Simulation summary

| Crystal | Symmetry | System | Functional | Remark | Result |
|---|---|---|---|---|---|
| ScRhCuAl | F-43m, No. 216 | Mn dopant on a Rh site (Mn_Rh), 1 out of 8 | r2SCAN | - | electronic density of states near the Fermi level (within about 0.4 eV) 0.531 states/eV per atom; near-EF spin polarization -5.48 %; total magnetization of the cell 4.24 Bohr magnetons; largest local magnetic moment (spin contribution) 3.913 Bohr magnetons |
| Sn3Ge7Si2 | P3m1, No. 156 | neutral antisite Ge on the Sn sublattice (Ge_Sn) (next to 1 Ge and 3 Sn), supercell size: 36 atoms | PBEsol | doubtful | electronic density of states near the Fermi level (within about 0.4 eV) 0.167 states/eV per atom |
| Ti2Pt9Ge | P4/mmm, No. 123 | neutral vacancy on the Pt sublattice (V_Pt) (site 3 of 4), supercell size: 24 atoms | r2SCAN | doubtful: the average over energy may be far from the value at the Fermi level itself, and can even change the other way | electronic density of states near the Fermi level (within about 0.4 eV) 0.427 states/eV per atom |
| Ti3SiGe5 | C2 | - | HSE06 | - | electronic density of states near the Fermi level (within about 0.4 eV) 0.334 states/eV per atom; energy of mixing ΔE_mix (reference states: TiSi2 and TiGe2, both in space group P6222) 10.73 meV per atom |
| CaScSb | P4/nmm | neutral Sb vacancy, 24-atom cell | r²SCAN+SOC | - | electronic density of states near the Fermi level (within about 0.4 eV) 0.814 states/eV per atom |
| Zr2TaS6 | - | isolated sheet | mBEEF | doubtful | electronic density of states near the Fermi level (within about 0.4 eV) 0.395 states/eV per atom |
| CrPt3 | I4/mmm, No. 139 | neutral O in an interstitial position (O_i), supercell size: 32 atoms | r2SCAN | - | electronic density of states near the Fermi level (within about 0.4 eV) 0.916 states/eV per atom; near-EF spin polarization 0.89 %; total magnetization of the cell 0.604 Bohr magnetons; largest local magnetic moment (spin contribution) 3.025 Bohr magnetons |
| C54 TiSi2 | Fddd | Ag substituting for Ti, 1 in 12 | r²SCAN+SOC | - | electronic density of states near the Fermi level (within about 0.4 eV) 0.340 states/eV per atom |
| Ti2TaSi5Ge | P1, No. 1 | - | WC | - | electronic density of states near the Fermi level (within about 0.4 eV) 0.323 states/eV per atom |
| ordered Sn0.5Si2.5C | P-42m, No. 111 | - | r2SCAN | - | electronic density of states near the Fermi level (within about 0.4 eV) 0.344 states/eV per atom |
| In6AsSb5 | P4mm, No. 99 | Pb dopant on an In site (Pb_In) (next to 2 In and 8 Sb), 1 out of 12 | LDA | - | electronic density of states near the Fermi level (within about 0.4 eV) 0.400 states/eV per atom |
| HfTa2TiSe8 | - | I dopant on a Se site (I_Se) (site 1 of 8) in a sheet, 1 out of 32 | HISS | - | electronic density of states near the Fermi level (within about 0.4 eV) 0.177 states/eV per atom |
| Mo3RuFe8 | P3m1, No. 156 | - | r²SCAN+rVV10 | - | electronic density of states near the Fermi level (within about 0.4 eV) 0.902 states/eV per atom; near-EF spin polarization -22.87 %; largest local magnetic moment (spin contribution) 2.777 Bohr magnetons |
| HfZr5N6 | P-6m2 | - | SG4 | - | electronic density of states near the Fermi level (within about 0.4 eV) 0.256 states/eV per atom |
| Sr3CaFe4O12 | Amm2, No. 38 | neutral vacancy on the Sr sublattice (V_Sr) (site 3 of 3), supercell size: 40 atoms | HSE06 | - | electronic density of states near the Fermi level (within about 0.4 eV) 0.100 states/eV per atom; near-EF spin polarization 53.71 %; largest local magnetic moment (spin contribution) 3.487 Bohr magnetons |
| WTi2VO8 | Cmmm | - | optPBE-vdW | not the ground state | electronic density of states near the Fermi level (within about 0.4 eV) 0.476 states/eV per atom; near-EF spin polarization 46.95 %; largest local magnetic moment (spin contribution) 1.933 Bohr magnetons |